Task: estimate the r2SCAN+rVV10 result for the reaction O-Ti(OiPr)3* + H2O → O-Ti(OH)(OiPr)2* + iPrOH (co-reactant's ligand exchange; following O-H* + Ti(OiPr)4 → O-Ti(OiPr)3* + iPrOH; the grafted Ti is bonded to two O and one OH of the surface) on amorphous Ta₂O₅ with 4.7 OH/nm² (1.27 nm² surface cell) (remark: one patch of a glass that a learned potential made).
Answer: Ti–O distance for the bond formed in the reaction, in the product 1.86 angstrom and H–O distance for the bond formed in the reaction, in the product 0.98 angstrom

Task: estimate the r2SCAN result for a Zn atom (bonded to 4 O; 2.60 Å from the defect) at interstitial H (charge +1; as a hydroxyl; nearest metals Zn at 2.4 Å, Zn at 2.6 Å, In at 2.7 Å, In at 2.9 Å and In at 2.9 Å) in In-Zn-O in the amorphous phase (In:Zn at. ratio 2:1) (remark: such values missed their lab check; a learned potential made the glass; the sign means little, as η is near 1).
Answer: C_Q(⁶⁷Zn) 27.2 MHz and quadrupole asymmetry parameter η 0.95